Calculated properties

Within GFN1-xTB (tight binding), Si<sub>2</sub>GeSn (Pmm2) (+1% strain applied along the [001] axis) is found to have a volume of 25 Å³ per atom.
Within PET-OMat-S (machine-learned potential), SnSi<sub>4</sub>C<sub>5</sub> (I-4) is found to have a volume of 11 Å³ per atom.
Cu2MnSnTe4 (I-42m) was studied in MACE-MPA-0 (machine-learned potential), where its volume equals 30 Å³ per atom.
spinel CdAl<sub>2</sub>O<sub>4</sub> (-1.6% strain applied along the [001] axis) was studied in MACE-MPA-0 (machine-learned potential), where its volume equals 11 Å³ per atom.
Within PBEsol, InAlN<sub>2</sub> (Cm) ((001) in-plane biaxial strain of -0.8%) is found to have a volume of 13 Å³ per atom.
CoNi<sub>2</sub>Cu<sub>2</sub> (R-3m) ((0001) in-plane biaxial strain of -0.5%) was studied in PBEsol, where its volume equals 11 Å³ per atom.
RuRhAl<sub>2</sub> (P2/m) was studied in PET-MAD-S 1.6 (machine-learned potential), where its volume equals 13 Å³ per atom.
Within revPBE, Sr<sub>2</sub>BiTaO<sub>6</sub> (Pmm2) is found to have a volume of 18 Å³ per atom.